{"compound": "3C-silicon carbide", "system": "oxygen-on-carbon substitution neighboring a carbon-site vacancy, at the lowest point of the migration energy curve", "method": "hybrid DFT (HSE06)", "remark": "a rival form or path lies close; not checked against measurements", "lowest of the three principal elastic dipole components, charge +2, Fermi level pinned to the VBM (positive = lattice dilation) [eV]": -21.1, "middle principal elastic dipole moment at charge +2, Fermi level at VBM (sign convention: positive expands the crystal) [eV]": -8.0, "largest elastic dipole eigenvalue at charge +2, Fermi energy at the valence-band maximum (positive if the lattice expands) [eV]": 20.4}